Computed values

Cu3(PO4)2 (P-1) by r²SCAN => mean discharge potential against lithium with a lower cut-off of 1.5 V 3.29 V, specific capacity Q for Li at potentials ≥ 1.5 V 423 mAh/g, ΔV/V0 after Li uptake to a lower cutoff of 1.5 V 32 %, maximum relative contribution of copper reduction to the capacity 100 %
CuSiO3 (Pmma) by vdW-DF3-opt2 => mean discharge potential against lithium with a lower cut-off of 1.5 V 2.99 V, specific capacity Q for Li at potentials ≥ 1.5 V 384 mAh/g, maximum relative contribution of copper reduction to the capacity 100 %
BiF5 (I4/m) by r²SCAN => mean discharge potential against lithium with a lower cut-off of 1.5 V 4.01 V, specific capacity Q for Li at potentials ≥ 1.5 V 441 mAh/g, ΔV/V0 after Li uptake to a lower cutoff of 1.5 V 29 %
NdBiCuO4 (neodymium bismuth copper oxide) (#107) by vdW-DF3-opt2 => mean discharge potential against lithium with a lower cut-off of 1.5 V 2.02 V, specific capacity Q for Li at potentials ≥ 1.5 V 279 mAh/g
rubidium hexafluorobismuthate (RbBiF6) (#148) by r²SCAN => mean discharge potential against lithium with a lower cut-off of 1.5 V 3.47 V, specific capacity Q for Li at potentials ≥ 1.5 V 361 mAh/g, ΔV/V0 after Li uptake to a lower cutoff of 1.5 V 24 %